{"compound": "RbMgBi", "space_group": "P4/nmm, tetragonal", "method": "DFT (LDA)", "calculated band gap [eV]": 0.26}
{"compound": "MgCu₂Zn₁₀", "space_group": "P-1, triclinic", "system": "neutral V_Zn (14-fold site), 26-atom cell", "method": "DFT (LDA)", "density of states within about 0.4 eV of the Fermi level [states/eV per atom]": 0.281}
{"compound": "TaSi₂ (tantalum disilicide)", "space_group": "P3₂12, trigonal", "system": "Ag_Ta, 1 in 9", "method": "DFT-HSE06", "remark": "doubtful: it includes the strain energy of another functional's geometry", "substitution energy [eV]": 4.36}
{"compound": "Mg₃Ga₂Al(010) slab", "space_group": "Ibam, orthorhombic", "system": "14.2 Å film", "method": "DFT-PBEsol", "remark": "doubtful", "density of states within about 0.2 eV of the Fermi level [states/eV per atom]": 0.320}
{"compound": "Rb₂CaZn₂Se₃S", "space_group": "Cm, monoclinic", "method": "DFT-PBEsol", "mean electronic relative permittivity": 5.039, "long-wavelength refractive index (mean over directions)": 2.245}
{"compound": "Ba₈Au₂AgP", "space_group": "P2/m, monoclinic", "system": "neutral Nᵢ, 24-atom cell", "method": "DFT-PBEsol", "largest shift of a host atom [Å]": 0.767}
{"compound": "HfSe₃ (hafnium triselenide)", "space_group": "P2₁/m, monoclinic", "system": "two-dimensional (2D) nanosheet, 1 layer", "method": "rVV10", "ionization potential [eV]": 5.43}
{"compound": "Ga₄As₃Sb", "space_group": "Pmm2, orthorhombic", "method": "DFT-r2SCAN", "lattice constant a [Å]": 4.092, "lattice constant b [Å]": 8.193, "lattice constant c [Å]": 5.771}
{"compound": "Ba₃Pd₇Ag₂", "space_group": "C2/m, monoclinic", "system": "Zn_Ag, 1 in 6", "method": "DFT-HSE06", "density of states within about 0.4 eV of the Fermi level [states/eV per atom]": 0.190}
{"compound": "Ca₂Cu₂Ga", "space_group": "Immm, orthorhombic", "method": "DFT-HSE06", "density of states within about 0.2 eV of the Fermi level [states/eV per atom]": 0.348}
{"compound": "Ti₃Zr₂C₂N₃(100) slab", "space_group": "C2/m, monoclinic", "system": "17.9 Å film", "method": "MACE-MPA-0 (machine-learned potential)", "surface energy [J/m²]": 3.36}
{"compound": "MgYPt₂(110) slab", "space_group": "P4/mmm, tetragonal", "system": "7.3 Å film", "method": "TM", "remark": "doubtful", "density of states within about 0.2 eV of the Fermi level [states/eV per atom]": 0.306}
{"compound": "Fe₉CoPt₂", "space_group": "P4/mmm, tetragonal", "method": "DFT-PBEsol", "lattice constant a [Å]": 4.019, "lattice constant c [Å]": 8.948}
{"compound": "Rh4CoGa5", "space_group": "P4/mmm", "system": "(110) surface, 4.2 Å film", "method": "DFT-PBEsol", "net moment [μB per atom]": 0.10}
{"compound": "MoMnFeAl", "space_group": "F-43m, cubic", "method": "PBEsol+DMFT", "largest lasting moment of a d shell in the paramagnet [μB]": 0.165, "largest instantaneous moment of a d shell [μB]": 1.860, "mass enhancement of the quasiparticles": 1.309}
{"compound": "TaW₂Mo₂", "space_group": "R-3m, rhombohedral", "method": "r2SCAN-L", "remark": "doubtful: it includes the strain energy of another functional's geometry", "energy of formation [eV per atom]": -0.07}